beta-gallium(III) oxide (C2/m), (Si$_{\mathrm{Ga}}$–Zn$_{\mathrm{Ga}}$) defect complex, charge +1, spin 1/2, on the Ga site with 4 O at a mean 1.84 Å and the Ga site with 4 O at a mean 1.84 Å, about C1 symmetry, nucleus: Ga with 6 O at 1.93 to 2.07 Å, 2.03 Å from the atom with the most spin by DD-PBE0 on HSE06 geometries (remark: the isotropic part lacks core polarization) -> A$_{iso}$(⁶⁹Ga) -48.7 MHz, ⁶⁹Ga anisotropic hyperfine parameter b (A∥ = a + 2b) -0.18 MHz
GaN (gallium nitride), (B$_{\mathrm{Ga}}$–Mn$_{\mathrm{Ga}}$) defect complex, charge 0, spin 2, about C1 symmetry, nucleus: Ga with 4 N at 1.93 to 1.99 Å, 3.12 Å from the atom with the most spin by PBEsol on HSE06 geometries (remark: the isotropic part lacks core polarization) -> A$_{iso}$(⁶⁹Ga) 15.7 MHz, ⁶⁹Ga anisotropic hyperfine parameter b (A∥ = a + 2b) 1.23 MHz
GaAs (gallium arsenide), (O$_{\mathrm{As}}$–Sn$_{\mathrm{Ga}}$) defect complex, charge +1, spin 1/2, about C3v symmetry, nucleus: Ga with 4 As at 2.44 to 2.47 Å, 4.15 Å from the atom with the most spin, mean of 3 alike by hybrid DFT (HSE06) (remark: this charge is never the stable one; the isotropic part lacks core polarization) -> A$_{iso}$(⁶⁹Ga) 25.1 MHz, ⁶⁹Ga anisotropic hyperfine parameter b (A∥ = a + 2b) 6.59 MHz